With DFT (PBEsol), we obtain for an O-for-N substitution (O_N) (site 3 of 8) in ordered Ge0.5Si2.5N4 (Pm) (on 1 of 16 sublattice sites) (remark: doubtful) a unit cell dimension c of 7.767 Å.
With PBE+D3(BJ), we obtain for an I-for-Te substitution (I_Te) (site 3 of 3) in ordered La2S1.5Te1.5 (Cm) (on 1 of 9 sublattice sites) (remark: doubtful) a unit cell dimension c of 19.33 Å.